Q: What does r²SCAN+rVV10 give for SrC3 (C2/m, monoclinic)?
A: The magnetic moment is 0.00 μB per atom.

Task: estimate the PBEsol result for YCoC (P42/mmc, tetragonal) (remark: the magnetic order is undecided).
Answer: magnetic moment 0.12 μB per atom

Q: What does PBEsol+DMFT at 600 K with a fixed double counting, paramagnetic give for Mn3B (I-4, tetragonal) (double counting: fixed, bands: pbesol, kelvin: 600)?
A: The calculated paramagnetic-phase band gap from dynamical mean-field theory is 0.0 eV, the DMFT mass enhancement is 2.18, the DMFT electronic specific heat coefficient per formula unit is 24.0 mJ/(mol K²), the long-time local moment from DMFT is 0.99 Bohr magnetons and the largest equal-time local moment along one axis in DMFT is 2.30 Bohr magnetons.

Q: What does r²SCAN+rVV10 give for Al2SiTe(110) surface (I-42d, tetragonal)?
A: The surface energy σ is 0.84 J/m^2.

Q: What does r²SCAN+U give for Cu15Fe3Sc16AlTiO38N (Cm, monoclinic) (remark: the magnetic order is undecided)?
A: The maximum local moment m_max is 4.02 Bohr magnetons, the magnetic polarization J is 0.06 T and the ferromagnetic stabilization energy relative to the lowest competing magnetic order is -172 meV per magnetic atom.

Q: What does r²SCAN+rVV10 give for Mn2GeSe5 (Pm, monoclinic)?
A: The formation energy per atom is -0.55 eV atom⁻¹.

Task: estimate the the RPA on the volume (on r²SCAN's orbitals) result for SrNi2H6 (P6/mmm, hexagonal).
Answer: volume in the random-phase approximation 8.53 Å³ per atom

Q: What does PBEsol+DMFT at 600 K, paramagnetic give for Ba3Nb2O7 (I4/mmm, tetragonal)?
A: The DMFT mass enhancement is 1.28, the DMFT electronic specific heat coefficient per formula unit is 9.6 mJ/(mol K²), the largest equal-time local moment along one axis in DMFT is 1.49 Bohr magnetons, the DMFT long-time local moment along one axis in the paramagnetic state, maximum over sites is 0.21 Bohr magnetons and the calculated paramagnetic-phase band gap from dynamical mean-field theory is 0.0 eV.

Task: estimate the r2SCAN result for HfCuAsSe (P3m1).
Answer: magnetic moment 0.00 μB per atom

Task: estimate the r²SCAN0 result for Li2MgCl4 (Imma, orthorhombic).
Answer: magnetic moment 0.00 μB per atom

Task: estimate the PBEsol+DMFT at 600 K with a fixed double counting result for CoPd5Ge3 (R3m, rhombohedral) (double counting: fixed, bands: pbesol, kelvin: 600).
Answer: magnetic-ion contribution to the states at the poorer edge of the DMFT gap (0 if there is no gap or a wide band sets it) 0.00 %

Q: What does r2SCAN give for Ni2NbSi (P63/mmc)?
A: The magnetic moment is 0.00 μB per atom.

Q: What does r²SCAN+DMFT at 600 K give for Ba6RuNb9O30 (Cmm2, orthorhombic) (double counting: following, bands: r2scan, kelvin: 600)?
A: The magnetic-ion contribution to the states at the poorer edge of the DMFT gap (0 if there is no gap or a wide band sets it) is 0.00 %.

Q: What does r2SCAN give for NbMoO2 (Pm, monoclinic)?
A: The formation energy per atom is -1.95 eV atom⁻¹.

Task: estimate the HSE06 result for Be2AlO2N (P3m1, trigonal).
Answer: calculated Eg 6.79 eV

Task: estimate the r²SCAN+rVV10 result for In2TiOBr4 (P4mm, tetragonal).
Answer: volume 28.0 Å³ per atom